Formula & Case & Method & Remark & Result \\
\hline
an isolated pair of neutral Fe and Mo atoms & lowest electronic state found, relative to the separate atoms & scalar-relativistic r2SCAN & not checked against measurements & energy relative to the separated atoms at R = 1.2 Å 31.92 eV; energy relative to the separated atoms at R = 1.3 Å 17.11 eV; energy relative to the separated atoms at R = 1.4 Å 8.520 eV; energy relative to the separated atoms at R = 1.5 Å 3.765 eV; energy relative to the separated atoms at R = 1.6 Å 1.322 eV; energy relative to the separated atoms at R = 1.8 Å -0.234 eV \\
isolated neutral Na–As atom pair & lowest-lying state found, measured from the free-atom dissociation limit & scalar-relativistic CCSD(T) & not checked against measurements & energy relative to the separated atoms at R = 0.5 Å 734.5 eV; energy relative to the separated atoms at R = 0.6 Å 433.8 eV; energy relative to the separated atoms at R = 0.7 Å 259.2 eV; energy relative to the separated atoms at R = 0.8 Å 153.7 eV; energy relative to the separated atoms at R = 0.9 Å 93.14 eV; energy relative to the separated atoms at R = 1 Å 58.47 eV \\
isolated neutral Cr–In atom pair & lowest-lying state found, measured from the free-atom dissociation limit & scalar-relativistic Hartree-Fock & not checked against measurements & energy relative to the separated atoms at R = 2 Å 3.579 eV; energy relative to the separated atoms at R = 2.2 Å 1.570 eV; energy relative to the separated atoms at R = 2.4 Å 0.581 eV; energy relative to the separated atoms at R = 2.6 Å 0.122 eV \\
isolated neutral Sr–Ru atom pair & lowest-lying state found, measured from the free-atom dissociation limit & scalar-relativistic LDA & not checked against measurements; the basis may hold a barely bound electron too tightly & energy relative to the separated atoms at R = 0.4 Å 4843.3 eV \\